First-principles data

Task: estimate the HSE06 result for B1 Ni4 P1 (space group P4/mmm).
Answer: electronic density of states near the Fermi level (within about 0.2 eV) 0.314 states/eV per atom

Q: What does r²SCAN give for Bi5 Ga2 In3 (space group R3m)?
A: The calculated density is 7.059 g/cm³, the average nearest-neighbor distance is 2.831 angstrom, the a-axis length is 4.667 angstrom, the lattice parameter c is 57.21 angstrom and the average Bi-site bond length (4 nearest neighbors) is 2.860 angstrom.

Q: What does BEEF-vdW give for C2 In1 Nb4 Si1 (space group P-6m2)?
A: The mean atomic volume is 15 A^3/atom.

Task: estimate the PBEsol result for C4 Nb1 W3 (space group Amm2).
Answer: minimum optical phonon frequency ω_min at the Γ point (imaginary modes negative) 167.4 cm^-1, EPC constant λ 0.325 and electron mean free path (EMFP) at 300 K 9.242 nm